Computed values

crystal; symmetry; case; theory; remark; result
wurtzite AlN with Sc on 41.7% of the cation sites, with the dopants filling adjacent basal planes in turn; -; stress-free, Al28Sc20N48 cell; r2SCAN; -; longitudinal sound speed along c at open circuit 8.96 km/s
gas-phase dissociative ionization e⁻ + Sn(acac)2 → Sn(acac)⁺ + acac + 2 e⁻; -; acac: acetylacetonato; B2GP-PLYP-D3(BJ)//ωB97X-D3(BJ); not checked against measurements; thermochemical threshold energy at 0 K 9.30 eV
Al2O3(0001) (α phase, clean surface); -; Pt atom (bonded to 8 C) of intact adsorbed Pt(MeCp)Me3, coverage 0.73 per nm²; r2SCAN ΔSCF on r2SCAN+rVV10 geometries; "not checked against measurements; less sure for a transition metal in a compound"; "core-level Pt 4f7/2 binding-energy shift (relative to Pt bonded to 8 C in gaseous Pt(MeCp)Me3) 0.16 eV; initial-state part of the Pt 4f7/2 shift (relative to Pt bonded to 8 C in gaseous Pt(MeCp)Me3) 0.89 eV; final-state (screening) part of the Pt 4f7/2 shift (relative to Pt bonded to 8 C in gaseous Pt(MeCp)Me3) -0.73 eV"
AlN(10-10) surface without adsorbates; -; neutral Ga atom on Al's site, 1.23 nm² cell; r2SCAN+rVV10; -; "Bader charge of the Ga atom (in the top atomic layer) 1.55 e; Bader charge of the Ga atom (in the second atomic layer) 1.67 e; Bader charge of the Ga atom (in the third atomic layer) 1.64 e; Bader charge of the Ga atom (in the fourth atomic layer) 1.66 e; Bader charge of the Ga atom (in the sixth atomic layer) 1.66 e"
GeSi3; P-4m2, No. 115; Zn dopant on a Ge site, an ordered alloy; DD-RSH-CAM; "a further charge may be stable; a charge may not be stable; this method missed its lab check"; lowest stable charge -2 e
α-cristobalite SiO2 cut along the (101) plane and hydroxylated to 4.9 Q³ Si–OH groups per nm²; -; etch step (*O)3SiCl + H2O(g) → (*O)3Si(OH) + HCl(g) (H2O replacing Cl), 1.63 nm² cell; HSE06-D3(BJ)//r2SCAN+rVV10; not checked against measurements; "adsorption energy before reaction (negative if bound) -0.73 eV; reaction energy (from the separated reactants to the separated products) -0.12 eV; reaction energy (from the separated reactants to the adsorbed products, before desorption) -0.57 eV; desorption energy of the gaseous product 0.44 eV"
O vacancy with 2 N in place of 2 O beside it near the interface of amorphous Al2O3 on amorphous InGaZn4O7; -; 0.2 Å into the amorphous Al2O3 from interface 1; TASK; "one site in one model; one charge is only metastable; the glass itself may hold the carrier; includes a wider rearrangement of the stack; the same calculation in HSE06 missed its lab check"; "transition level above valence band of amorphous InGaZn4O7 (0/-2) 2.93 eV; transition level above valence band of amorphous InGaZn4O7 (-1/-2) 2.47 eV"
bare Ru(0001) slab; -; "C atom (bonded to 3 H and Si; one of 6 alike) of intact adsorbed SiMe3(NHSiMe3), coverage 0.99 per nm²"; RPBE ΔSCF on r2SCAN+rVV10 geometries; "not checked against measurements; at best metastable, as a reacted form is lower; the hole is probably overscreened in this small cell; a charge-transfer final state, so the main line may lie higher"; core-level C 1s binding-energy shift (relative to C bonded to 3 H and Si in gaseous SiMe3(NHSiMe3), after adding the adsorbate-free surface's work function) 0.03 eV
crystalline ZnCl2; Pna21; etch reaction ZnCl2(s) + PMe3(g) → ZnCl2(PMe3)(g); ωB97M-V//r2SCAN+rVV10; only r2SCAN+rVV10 has a lab check's verdict; overall reaction energy per atom removed 0.54 eV
the gas-phase dissociative ionization e⁻ + Ta(NtBu)(NH2)3 → Ta(NtBu)(NH2)2⁺ + NH2 + 2 e⁻; -; -; ωB97M-V//ωB97X-D3(BJ); not checked against measurements; thermochemical threshold energy at 0 K 10.77 eV
reaction Rh(acac)3* → Rh(CH3C(O)CHC(CH2)O)(acac)2* + H* on Rh(111) precovered with 23.5 B per nm²; -; 1.57 nm² cell, acac: acetylacetonate; r2SCAN+rVV10//rev-vdW-DF2; "the same calculation in rev-vdW-DF2 missed its lab check on clean surfaces' barriers; the surface itself rearranges; the layer rearranges into a higher form than its reference, and a lower one may exist; the layer has a lower arrangement that the search missed; the search may have missed a lower arrangement of the layer; the slab's lower magnetic state isn't used"; reverse activation barrier from the separately adsorbed products 4.05 eV
polar orthorhombic Hf0.5Zr0.5O2 (space group Pca2_1) with 6.25% of the cations replaced by Y and 3.12% of the anions replaced by F; -; stress-free, one quasi-random Hf15Zr15Y2O62F2 cell; HSE06; not checked against measurements; computed band gap (counting any defect levels) 5.74 eV
an O vacancy with 2 N in place of 2 O beside it near the interface of amorphous Al2O3 on amorphous InGaZnO4; -; 0.6 Å into the amorphous Al2O3 from interface 1; HSE06; one site in one model; "net spin moment (charge state +3) 1 μB; largest Hirshfeld spin of one atom, on N (charge state +3) 0.79 μB"
OC(O)CHC(O)O_ads on platinum (111); -; -; r2SCAN+rVV10//rev-vdW-DF2; the same calculation in rev-vdW-DF2 missed its lab check; formation energy (against H2O(g), CH4(g) and H2(g)) 6.37 eV
amorphous InGaZnO4 of low density (4.75 g/cm³); -; "Zn atom (bonded to 5 O; 3.52 Å from the defect) at interstitial H (charge -1; as H on metal; nearest metals Ga at 1.6 Å, Ga at 3.3 Å, Zn at 3.5 Å, Zn at 3.5 Å and Ga at 3.6 Å)"; r2SCAN; "such values missed their lab check; a learned potential made the glass; usually not the lowest form at this charge; includes a lasting rearrangement of the glass"; "quadrupole coupling C_Q of ⁶⁷Zn 16.7 MHz; field-gradient asymmetry η 0.87"
gaseous ZrCl2(OiPr)⁻; -; singlet, anion of: dichloro(isopropoxo)zirconium; ωB97X-D3(BJ); -; "Hirshfeld charge on the Zr atom 0.02 e; Hirshfeld charge on each Cl atom -0.36 e; Hirshfeld charge on the isopropoxo ligand -0.31 e"
a shorted capacitor of polar (Pca21) Hf0.5Zr0.5O2 (001) between Mo(110) electrodes; -; 8 cation planes thick, ordered alloy, bcc Mo strained to fit the film, abrupt single-domain model, polarization counted from cubic fluorite, with Nb in place of all the outermost cations and 1/2 O added for each outermost cation at its top interface, polarized away from the top interface; PBEsol on r2SCAN+rVV10 geometries; the same calculation in HSE06 missed its lab check; "electron barrier (interface that the polarization points away from) 1.80 eV; electron barrier (interface that the polarization points toward) 1.22 eV; hole barrier (interface that the polarization points away from) 2.24 eV; hole barrier (interface that the polarization points toward) 2.82 eV"
gaseous RuO2Cl2; -; name: dichlorodioxoruthenium; B2GP-PLYP-D3(BJ)//ωB97X-D3(BJ); "not checked against measurements; spin-contaminated"; adiabatic ionization energy 11.02 eV
the reaction CHCHC* → CHC* + CH* on Al-terminated γ-TiAl(110); -; -; RPBE//rev-vdW-DF2; -; activation barrier from the adsorbed reactant 0.53 eV
otherwise H-covered Si(110); -; gain peak (mostly the antisymmetric C-H stretch of CH3 bonded to Si) in the infrared difference spectrum (after less before, reacting groups only, field normal to the surface, 20 cm-1 line width) of the step SiH3CH3(g) → SiH2CH3* + H* (at two bonded surface atoms (bare Si and bare Si)), 1.3 nm² cell; r2SCAN+rVV10; the product may have lower forms; harmonic wavenumber 3107 cm-1
amorphous indium-gallium oxide (1:5 In:Ga); -; "O atom (bonded to 3 Ga; 3.35 Å from the defect) at interstitial H (charge +1; as a hydroxyl; nearest metals Ga at 2.5 Å, Ga at 2.5 Å, Ga at 2.7 Å, Ga at 2.8 Å and Ga at 3.1 Å)"; LAK on r2SCAN geometries; "such values missed their lab check; a learned potential made the glass"; quadrupole coupling C_Q of ¹⁷O 4.24 MHz
amorphous Si4O5N2 with one added Ga atom; -; Fermi level at mid-gap; r2SCAN+rVV10 on r2SCAN geometries; "not checked against measurements; a learned potential made the glass; the cell was lower at charge 0, which isn't counted"; most stable charge state 1 e
bare Mo(110); -; "reaction MoCl5 → MoCl4* + Cl* at a full inhibitor layer of trimethylamine (bound by NMe3 → C3H8N* + ½ H2; 3.3 per nm²), less one molecule per cell,, 1.54 nm² cell, gas at 10 Pa"; transition-state theory on optB88-vdW//r2SCAN+rVV10; "not checked against measurements; from a constrained structure, not a true saddle; other bonds change too; with estimated vibrations"; "Arrhenius activation energy of the reaction from the adsorbed state (400 °C) 0.51 eV; log10 of the rate constant of the reaction from the adsorbed state in s⁻¹ (400 °C) 9.4; log10 of the reverse rate constant in s⁻¹ (400 °C) 0.3; log10 of the reaction probability per collision (400 °C) 0.0"
the reactant complex of the gas-phase oxidative addition Pt(CH3)2(cod) + HCl → PtH(CH3)2(cod)Cl; -; "singlet; cod: 1,5-cyclooctadiene"; ωB97M-V//ωB97X-D3(BJ); not checked against measurements; enthalpy at 298 K relative to the separated reactants -27.2 kJ/mol